## BeAs2 (C2/c), Sb substituting for As (site 2 of 5), 1 in 16
GW (G₀W₀@PBE) results
calculated largest spacing between adjacent energy levels near the Fermi level: 0.863 eV
calculated energy gap between occupied and unoccupied states: 0.863 eV

## Nb2CSe2 (P-3m1)
LDA results
mean density of states in a window of roughly ±0.2 eV centred on E$_{F}$: 0.209 states/eV per atom

## Ge1 Hf1 Y1 (P4/nmm), neutral vacant Y site, vs. pure elements, 24 atoms/cell
HSE06 results
remark: doubtful: it includes the strain energy of another functional's geometry
formation energy: 3.96 eV

## monoclinic HfO$_{2}$, Mg replacing Hf, 1 out of 8
r2SCAN results
total magnetic moment per cell: 2 μ_B
maximum atom-resolved spin moment: 0.617 μ_B

## ordered Na$_{2}$AgP$_{0.5}$Sb$_{0.5}$ (Amm2), S replacing Sb, 1 out of 4
PBEsol results
calculated largest spacing between adjacent energy levels near the Fermi level: 0.540 eV
calculated energy gap between occupied and unoccupied states: 0.000 eV

## Co1 Ge2 Ti2 (P4/mbm)
LDA results
mean density of states in a window of roughly ±0.2 eV centred on E$_{F}$: 0.590 states/eV per atom

## TiMo4 (R-3m), (0001) surface, 18.1 Å film
r2SCAN results
⟨d$_{NN}$⟩: 2.636 Å
slab thickness between the outermost nuclei: 16.75 Å
minimum distance between any two atoms: 2.461 Å

## Ru5 Ta2 V1 (Pbam)
r2SCAN results
mean density of states in a window of roughly ±0.4 eV centred on E$_{F}$: 0.496 states/eV per atom

## Ag3In (C2/m), neutral N interstitial, 32-atom cell
PBEsol results
mean density of states in a window of roughly ±0.4 eV centred on E$_{F}$: 0.276 states/eV per atom

## Au3 Ca2 Sr1 (P4/mmm)
PBEsol results
mean density of states in a window of roughly ±0.2 eV centred on E$_{F}$: 0.646 states/eV per atom

## Br2 H6 S1 Se1 (R3m)
PET-MAD-S 1.6+D3(BJ) (machine-learned potential) results
remark: doubtful: it relaxed to a cell whose proportions differ from the given one's by over 8%
E$_{f}$: -0.23 eV per atom

## Ba4 O6 Rh1 (I4/mmm), neutral vacant O site (next to 6 Ba), vs. pure elements, 33 atoms/cell
PBEsol results
formation energy: 3.98 eV

## (110) Al surface (I4/mmm), 22.0 Å slab
r2SCAN results
calculated E$_{g}$: 0.00 eV
measured: bulk Al (phase not stated): band gap 0 eV (a metal, no gap)

## BaPdSbO6 (P312)
HSE03 results
mean density of states in a window of roughly ±0.4 eV centred on E$_{F}$: 0.490 states/eV per atom

## Sc3Zn4Al2 (C2/m)
PET-OMAD-S (machine-learned potential) results
isotropic shear modulus μ (Hill approximation): 58.08 GPa
Young's modulus E in the Hill approximation: 140.4 GPa
Poisson's ratio (Hill): 0.209
longitudinal sound velocity v$_{l}$ (polycrystalline): 5.711 km/s
polycrystalline shear wave velocity: 3.463 km/s
elastic-constant Debye temperature T$_{D}$: 441.7 K

## Cs2 S2 Se1 (Cmc2$_{1}$), neutral vacant Cs site (site 1 of 2), cell size N$_{atoms}$ = 40
PBEsol results
total magnetic moment per cell: 0.997 μ_B
maximum atom-resolved spin moment: 0.089 μ_B

## Ag1 Al2 Cu3 (P3m1)
optPBE-vdW results
mean density of states in a window of roughly ±0.2 eV centred on E$_{F}$: 0.298 states/eV per atom

## ordered SrRhGe$_{0.5}$Si$_{0.5}$ (P4mm)
r2SCAN results
mean density of states in a window of roughly ±0.4 eV centred on E$_{F}$: 0.486 states/eV per atom

## H4 I1 P1 (P4/nmm), Sb replacing P, 1 out of 8
r2SCAN+D3(BJ) results
cell length a: 6.291 Å
c lattice constant: 4.674 Å
mean dopant-site bond length (CN = 4): 1.688 Å
volume change per atom: 2.158 %

## Ca1 Ga4 O7 (C2/c), Mo replacing Ga (site 2 of 2), 1 out of 16
HSE06 results
calculated largest spacing between adjacent energy levels near the Fermi level: 3.099 eV
calculated energy gap between occupied and unoccupied states: 0.899 eV
total magnetic moment per cell: 1 μ_B

## Ba1 Ga1 In1 O4 (Imma)
r2SCAN+D4 results
remark: doubtful: it includes the strain energy of another functional's geometry
mixing energy relative to BaIn$_{2}$O$_{4}$ and BaGa$_{2}$O$_{4}$ in the Fd$\bar{3}$m structure: -0.235 meV/atom

## Hf2 N4 Nb1 Zr1 (P4/mmm), neutral Nb-on-Hf antisite, cell size N$_{atoms}$ = 32
optPBE-vdW results
mean density of states in a window of roughly ±0.4 eV centred on E$_{F}$: 0.383 states/eV per atom

## S4 Sn1 V1 (P2/c)
r2SCAN+D3(BJ) results
mean density of states in a window of roughly ±0.4 eV centred on E$_{F}$: 0.288 states/eV per atom
maximum atom-resolved spin moment: 1.180 μ_B

## ordered In$_{0.5}$Al$_{0.25}$Ga$_{0.25}$Se$_{0.75}$Te$_{0.25}$ (Pm)
r2SCAN+D3(BJ) results
remark: doubtful
electron band mass: 0.18 mₑ